Computed values

PdF₃ in R-3c, point defect V_Pd⁰, 32-atom cell
functional: TPSS
average DOS within approximately ±0.4 eV of the Fermi level: 0.793 states/eV per atom

L21 VNi₂Ga
functional: r²SCAN
average DOS within approximately ±0.4 eV of the Fermi level: 0.869 states/eV per atom

Zr₃Ni₄Ge₄ in Immm
functional: GGA-PBEsol
average DOS within approximately ±0.4 eV of the Fermi level: 0.440 states/eV per atom

Ge₇C in P-43m, point defect V_C⁰, 32-atom cell
functional: rSCAN
average DOS within approximately ±0.4 eV of the Fermi level: 0.300 states/eV per atom

CaLa2Cu2Al7 in C2/m, neutral Cu-on-La antisite, 36-atom cell
functional: HISS
average DOS within approximately ±0.4 eV of the Fermi level: 0.319 states/eV per atom

HfTaMn₂ in P4/mmm, point defect Sc_Hf, 1 in 8
functional: GGA-PBEsol
average DOS within approximately ±0.4 eV of the Fermi level: 0.914 states/eV per atom
max. atomic spin moment m_s: 0.000 μ_B

Hf₂GaC in R3m, point defect Si_Ga, 1 in 7
functional: HSE
average DOS within approximately ±0.4 eV of the Fermi level: 0.263 states/eV per atom

Nb₃Au₂ in I4/mmm, point defect Co_Au, 1 in 10
functional: vdW-DF3-opt1
average DOS within approximately ±0.4 eV of the Fermi level: 0.735 states/eV per atom

Sr3YZn4 in P4/mmm
functional: GGA-PBEsol
average DOS within approximately ±0.4 eV of the Fermi level: 0.680 states/eV per atom

Nb2Pd in P4/nmm, Ta substituting for Nb (next to 13 Nb and 1 Pd), 1 in 16
functional: HISS
average DOS within approximately ±0.4 eV of the Fermi level: 0.612 states/eV per atom

Pd2B in Pnnm
functional: BEEF-vdW
average DOS within approximately ±0.4 eV of the Fermi level: 0.269 states/eV per atom

Ti₂NbSn in Ama2, point defect V_Ti⁰ (site 1 of 2), 32-atom cell
functional: GGA-PBEsol
average DOS within approximately ±0.4 eV of the Fermi level: 1.276 states/eV per atom